At the r2SCAN level, fcc Gd shows a formation energy per atom of 0.24 eV/atom.